At the PBEsol on HSE06 geometries level, a substitutional Sb impurity at the Al site in sapphire (Al2O3) (+1 charge state, S = 1/2, symmetry close to C3) (remark: this charge is never the stable one) shows a net spin on all the Al atoms of 0.01 electrons, a net spin on all the O atoms of 0.68 electrons and a net spin on all the Sb atoms of 0.31 electrons.